Computed values

the •Si≡Si3 defect near the HfO2/Si(001) interface (0.6 Å into the Si from interface 1, the upper (001) face of Si against HfO2, total charge 0, reaction: among the atoms of Si• + HF, a step that breaks Si-Si, Hf-F and O-H and forms Si-F, Si-H and O-Hf) was studied in r2SCAN+rVV10 (remark: one path at one site in one model; a more direct path may be much lower; an end point may not be fully relaxed; more than one step, with one saddle converged; the path dips below its end; not checked against measurements), where its activation energy for the reverse reaction, E_a,r equals 1.51 eV.

A Zn atom (neighbours O at 1.93, 2.09 and 2.12 Å; H at 1.62 Å; nearest metal Zn at 2.94 Å; 1.62 Å from the defect) at an O vacancy holding two H (charge 0; as two H on metals; the missing O was bonded to 1 In, 1 Ga and 2 Zn; nearest metals Ga at 1.9 Å, Zn at 2.1 Å, Zn at 2.1 Å, In at 2.4 Å and Zn at 3.3 Å) in amorphous In-Ga-Zn oxide (In:Ga:Zn = 2:1:3) was studied in LAK on r2SCAN geometries (remark: such values missed their lab check; a learned potential made the glass), where its nuclear quadrupole coupling constant C_Q of ⁶⁷Zn equals -27.6 MHz and its asymmetry parameter of the nuclear quadrupole interaction equals 0.26.

Within LAK on r2SCAN geometries, an O atom (bonded to 1 In, 1 Ga and 2 Zn; 3.50 Å from the defect) at interstitial H (charge -1; as H on metal; nearest metals In at 1.8 Å, In at 2.9 Å, Zn at 3.3 Å, In at 3.4 Å and Zn at 3.5 Å) in low-density non-crystalline InGaZnO4 (mass density 5.24 g/cm³) (remark: such values missed their lab check; a learned potential made the glass; usually not the lowest form at this charge) is found to have a nuclear quadrupole coupling constant C_Q of ¹⁷O of 1.38 MHz.

Within PBE0-D3(BJ)//ωB97X-D3(BJ), Si–NH3 bond cleavage in gas-phase Si(NH3) (remark: not checked against measurements) is found to have a BDE at 0 K of 1.08 eV.

Within ωB97M-V//ωB97X-D3(BJ), F⁻ formation from gaseous SOF2 by electron-induced ion-pair dissociation, leaving SOF⁺ (remark: not checked against measurements) is found to have a thermochemical threshold E_th(0 K) of 10.42 eV.

Within r2SCAN+rVV10, the band of the rock of SiH3 bonded to Si (mixed with the motion of the slab's own bonds; 4 modes per cell) at the reacting site after the step Si2H6(g) → SiH3* + SiH3* (at the two atoms of one dimer (bare Si and bare Si)) on otherwise H-covered Si0.25Ge0.75(001)-2×1 (2.5 nm² cell) (remark: not checked against measurements; this method's intensities are noisy on Si and Ge, and weak ones by twofold or more; the product may have lower forms) is found to have an IR band intensity per simulation cell (electric field along the surface normal) of 0.4 km/mol.

Within r2SCAN+rVV10, Ta(NtBu)(NEt2)3 adsorbed on β-Si3N4(0001) with 6.0 OH and 6.0 NH per nm² (molecularly adsorbed at 0.67 per nm²) (remark: the surface is metastable, as it has a lower form; at best metastable, as a reacted form is lower in r2SCAN+rVV10) is found to have an adsorption-induced deformation energy of the surface of 0.41 eV, a deformation energy of the adsorbate of 0.22 eV, an interaction energy of adsorbate and substrate frozen in their adsorbed geometries of -1.82 eV and a non-local dispersion part of the adsorption energy of -0.81 eV.

the asymmetric 90° grain boundary (-2 -2 1)/(1 2 -2) in C49 ZrSi2 was studied in PBEsol + Landauer transport (remark: the same calculation in r2SCAN missed its lab check on pure metals' clean boundaries; nearly the same lattice carries on across it, as at a twin), where its specific resistance (resistance × area) equals 2.88 fΩ m², its mean electron reflectance with the (-2 -2 1) grain as the incident side equals 47.5 %, its mean electron reflectance with the (1 2 -2) grain as the incident side equals 52.7 % and its ballistic Landauer conductance per unit area equals 0.1740 ×10¹⁵ S/m².

A Cd(Zr) center in baddeleyite (zirconium oxide) (charge 0, atom: O with 1 O at 1.48 Å and 2 Zr at 2.13 to 2.31 Å, 3.1 Å from the defect) was studied in PBEsol ΔSCF on r2SCAN geometries (remark: such values missed their lab check; less sure, as charge may have moved towards the hole), where its O 1s XPS chemical shift vs. the equivalent site in the defect-free crystal equals 2.57 eV and its O 1s XPS chemical shift vs. the mean of all oxygen sites in the defect-free crystal equals 2.35 eV.

Within scalar-relativistic PBE0, an isolated neutral Cl–Pb atom pair (lowest electronic state obtained, classical binary collision, repulsive part of the potential only, energy in the centre-of-mass frame) (remark: not checked against measurements) is found to have a momentum transfer cross-section σ_mt at a collision energy of 100 eV of 4.67 Å², a momentum transfer cross-section σ_mt at a collision energy of 300 eV of 2.85 Å², a momentum transfer cross-section σ_mt at a collision energy of 1000 eV of 1.53 Å² and a momentum transfer cross-section σ_mt at a collision energy of 3000 eV of 0.778 Å².

Within LC-ωPBE-D3(BJ)/SMD//B3LYP-D4, the aqueous-phase reaction of HF2⁻ with SiH2(SiH3)-SiH3 (Si cluster model) that breaks the Si-Si bond (3 additional explicit water molecules, 1 M etchant, associative mechanism) (remark: this method missed its lab check; in ωB97M-V/SMD it lies below a neighboring minimum, so is no barrier from that side) is found to have a G_rel of TS3 (Si–F formation + H transfer, 25 °C, zero at isolated reactants) of 122.5 kJ mol⁻¹.

initially bare Rh(100), after adsorbing 7.0 O per nm² (1.15 nm² cell) was studied in r2SCAN+rVV10 (remark: its electronic state is in doubt), where its initial mean Bader charge of surface Rh later bonded to 1 added O equals -0.04 e, its average Bader charge on surface Rh atoms with 1 added O, after surface modification equals 0.29 e, its initial mean bond distance to back-bonded Rh neighbours, intact bonds, for surface Rh that takes up 1 added O equals 2.650 Å and its ⟨d(Rh–Rh)⟩ of the intact back bonds after modification for surface Rh bonded to 1 of the added O atoms equals 2.691 Å.